Computed values

When Mo4Cr in I4/m is calculated with r²SCAN, the plasma frequency ωp is 4.76 eV, the root mean square (RMS) electron velocity on the Fermi surface is 5.81 ×10⁵ m/s, the product of electrical resistivity ρ and carrier mean free path λ is 13.7 ×10⁻¹⁶ Ω m², the lowest Drude plasma frequency is 4.52 eV, the maximum plasma energy ħω_p is 5.19 eV and the ρ × λ (best axis) is 11.9 ×10⁻¹⁶ Ω m².

We ran r²SCAN on Mg8PdPt2 in Immm and found that its shortest Mg–Pt bond length is 2.74 Å and its shortest Mg–Pd bond length is 2.85 Å.

We ran HSE on Ba2La2Mn4O11 in Cmmm and found that its max. abs. magnetic moment per Mn atom (within atomic spheres) is 3.29 Bohr magnetons.

When Ca7Pd3 in P63mc is calculated with r²SCAN, the ε″ (interband, 3 eV) is 4.1 and the ε″ (interband, 5 eV) is 2.4.

When SrRh2Al10 in Cmcm is calculated with r²SCAN, the plasma frequency ωp is 2.77 eV, the root mean square (RMS) electron velocity on the Fermi surface is 5.73 ×10⁵ m/s, the product of electrical resistivity ρ and carrier mean free path λ is 38.4 ×10⁻¹⁶ Ω m², the lowest Drude plasma frequency is 2.61 eV, the maximum plasma energy ħω_p is 2.85 eV and the ρ × λ (best axis) is 37.3 ×10⁻¹⁶ Ω m².

We ran r²SCAN on AgAu5 in Cm and found that its CIE L* is 84, its a* coordinate in CIELAB color space is 14, its CIELAB b* is 15 and its CIE 1976 a,b chroma is 20.

We ran HSE on Rb3Ag3MgCl8 in R-3m and found that its calculated band gap Eg is 4.3 eV.

When Sr3AlP3 in Cmce is calculated with HSE, the calculated band gap Eg is 1.8 eV.

We ran r²SCAN on La3NiGaS7 in P63 and found that its average net Bader charge per La atom is 1.96 e, its average net Bader charge per Ni atom is 0.83 e, its average net Bader charge per Ga atom is 1.31 e and its average net Bader charge per S atom is -1.15 e.

We ran r2SCAN + spin-orbit coupling on NaB6C6N12H30I in R-3 and found that its valence-band split-off energy is 0.83 eV, its valence-band spin splitting is 0.00 meV, its VB spin-splitting coefficient α is 0.00 eV Å, its energy separation of the spin-split conduction bands is 0.00 meV and its conduction-band spin-splitting constant α is 0.00 eV Å.

We ran r²SCAN on RbScW2O8 in P-3m1 and found that its energy offset between the first and second valence bands is 0.00 eV.

We ran HSE on Li2NpTe3 in C2/m and found that its calculated band gap Eg is 1.4 eV.

When Pd4SbAs in Cmc21 is calculated with r²SCAN, the average atomic basin volume of palladium from Bader analysis is 16.5 Å3, the average atomic basin volume of antimony from Bader analysis is 17.0 Å3 and the average atomic basin volume of arsenic from Bader analysis is 16.4 Å3.

When NaTl3Mo2O8 in P-3m1 is calculated with r2SCAN shifted to the HSE06 gap, the long-wavelength index of refraction is 2.08, the optical dielectric constant is 4.33, the index of refraction at 589 nm is 2.14, the optical birefringence (λ → ∞) is 0.043, the double refraction for 589 nm light is 0.045 and the Abbe value is 24.

When Ti5Co4Zn in P4/mmm is calculated with r²SCAN, the shortest Ti–Co bond length is 2.59 Å and the shortest Ti–Zn bond length is 2.71 Å.

When LaPd2Zn2 in C2/m is calculated with r²SCAN, the plasma frequency ωp is 4.67 eV, the root mean square (RMS) electron velocity on the Fermi surface is 5.60 ×10⁵ m/s, the product of electrical resistivity ρ and carrier mean free path λ is 13.7 ×10⁻¹⁶ Ω m², the lowest Drude plasma frequency is 3.77 eV, the maximum plasma energy ħω_p is 5.25 eV and the ρ × λ (best axis) is 11.6 ×10⁻¹⁶ Ω m².